Calculated properties

According to transition-state theory on rev-vdW-DF2//r²SCAN+rVV10, the reaction Mo(PhEt)2 → C16H19Mo* + H* (by C-H scission; Mo(PhEt)2 = bis(ethylbenzene)molybdenum) at a full inhibitor layer of pyridine (bound by pyridine → C5H4N* + ½ H2; 4.6 per nm²) on bare Mo(110) (1.54 nm² cell, gas at 10 Pa) (remark: not checked against measurements; with estimated vibrations) has an Arrhenius activation energy for reaction from the adsorbed state (250 °C) of 1.65 eV, a log10 of the rate constant from the adsorbed state in s⁻¹ at 250 °C of -3.5 and a base-10 logarithm of the reverse rate coefficient in s⁻¹ at 250 °C of 8.3.

According to PBEsol, Mn_1 on Cu(111) (remark: the same calculation in r2SCAN+rVV10 missed its lab check on barriers) has an activation energy for adatom hopping along the easiest direction of 0.030 eV.

At the r²SCAN+SOC + Boltzmann transport with a constant mean free path level, BaMg2Sn2 (space group P4/nmm) (r2SCAN structure) (remark: the same calculation in r2SCAN missed its lab check; may not be converged; so anisotropic that a polycrystal's value can lie far from the mean) shows a Hall carrier concentration nH at 295 K (from the magnitude of the mean RH) of 3.89 ×10²² cm⁻³ and a Hall mobility at 295 K divided by the mean free path in nm of 0.302 cm2/V·s.

At the r²SCAN+rVV10 level, one N2 molecule in amorphous SiO₂ (low density) (guest at the saddle point in one glass model's migration bottleneck, inside a ring with 8 Si and 8 O members, centred 2.76 Å from the nearest atom before gas insertion, tightest contact N to O 2.84 Å) (remark: the glass is a bond-switching model; one of the path's saddles is unconfirmed, so the barrier may be too low; the top is approximate, as no saddle converged) shows a largest harmonic wavenumber of the guest species with the host immobilized of 2500 cm-1, a harmonic vibrational frequency of the guest's 2nd highest mode with the glass atoms frozen of 160 cm-1, a rigid-host harmonic frequency ω of guest mode 3 (in descending order of frequency) of 140 cm-1, a 4th highest harmonic normal-mode frequency of the gas species with the glass network fixed of 110 cm-1 and a 5th highest harmonic normal-mode frequency of the gas species with the glass network fixed of 70 cm-1.

At the r2SCAN level, an O atom (bonded to 1 In and 2 Ga; 2.76 Å from the defect) at an O vacancy holding one H (charge +1; as H on metal; the missing O was bonded to 1 In, 1 Ga and 2 Zn; nearest metals Ga at 1.9 Å, Zn at 2.3 Å, Zn at 2.4 Å, In at 2.5 Å and Zn at 3.2 Å) in InGaZnO₄ (amorphous) (remark: such values missed their lab check; a learned potential made the glass) shows a ¹⁷O quadrupolar coupling constant C_Q of 6.18 MHz and a ηQ of 0.57.

At the HSE06 on r²SCAN geometries level, an O atom (bonded to 1 In and 3 Zn; 3.56 Å from the defect) at an O vacancy (charge +2; the missing O was bonded to 1 In and 2 Zn; nearest metals In at 2.4 Å, Zn at 2.4 Å, Zn at 2.7 Å, In at 3.6 Å and In at 3.7 Å) in In-Zn-O in the amorphous phase (In:Zn at. ratio 5:1) (remark: such values missed their lab check; a learned potential made the glass) shows a ¹⁷O quadrupolar coupling constant C_Q of -2.75 MHz.

According to LAK on r²SCAN geometries, an O atom (neighbours In at 2.09 Å (which has 5 O), In at 2.12 Å (5 O), In at 2.12 Å (5 O); 2.35 Å from the defect) at an O vacancy (charge 0; the missing O was bonded to 3 In and 1 Ga; nearest metals In at 1.7 Å, Ga at 1.7 Å, In at 2.6 Å, In at 2.8 Å and In at 3.5 Å) in amorphous 3:1:1 indium-gallium-zinc oxide (remark: such values missed their lab check; a learned potential made the glass) has a ¹⁷O quadrupolar coupling constant C_Q of 4.37 MHz and a ηQ of 0.58.

At the r²SCAN-D4//ωB97X-D3(BJ) level, the gas-phase dissociative ionization e⁻ + GaMe2(NHMe) → GaMe2⁺ + NHMe + 2 e⁻ (remark: not checked against measurements) shows a minimum energy thermochemically required for the reaction at 0 K of 9.45 eV.

According to scalar-relativistic ωB97M-V, an isolated pair of neutral Be and Na atoms (lowest electronic state found, relative to the separate atoms) (remark: not checked against measurements) has an interaction energy at a separation of 0.25 Å of 709.1 eV, an interaction energy at a separation of 0.3 Å of 498.7 eV, an interaction energy at a separation of 0.35 Å of 372.5 eV, an interaction energy at a separation of 0.4 Å of 281.3 eV, an interaction energy at a separation of 0.45 Å of 211.6 eV and an interaction energy at a separation of 0.5 Å of 159.4 eV.

According to rev-vdW-DF2, Sn in place of one Si atom 4.1 Å below the Si-terminated NbSi2(10-12) surface has a vertical position of Sn above the clean surface's outermost atoms of -4.06 Å, an off-center displacement of Sn of 0.08 Å, a shortest Sn–Si distance of 2.69 Å, a shortest Sn–Nb distance of 2.72 Å, a QTAIM charge of Sn of -0.11 e and a maximum host-atom displacement Δr_max of 0.20 Å.

According to transition-state theory on PBE0-D3(BJ) on r²SCAN+rVV10 geometries, one H2O molecule in amorphous Al2SiO5 (remark: not checked against measurements; a learned potential made the glass; for the intact gas, which may also react with the glass; uncertain by an order of magnitude or more; a real film may be far more permeable; in some cells a lower path may be missing, or one of the path's saddles is unconfirmed, so the barrier may be too low) has a 5-cell median of log₁₀ permeability at 200 °C in the dilute limit, with permeability in mol·m/(m²·s·Pa) of -26.6, a 5-cell median of log₁₀ permeability at 400 °C in the dilute limit, with permeability in mol·m/(m²·s·Pa) of -23.6 and a 5-cell median of log₁₀ permeability at 900 °C in the dilute limit, with permeability in mol·m/(m²·s·Pa) of -20.3.

At the r²SCAN+rVV10 on r²SCAN geometries level, an extra Ru atom in OSG (SiCOH) with a methyl group on every Si (in the 0 charge state, mean over the most stable site of each cell) (remark: not checked against measurements; the glass is a bond-switching model) shows a solution energy relative to bulk Ru of 4.23 eV and an E_sol vs. isolated Ru atom of -2.44 eV.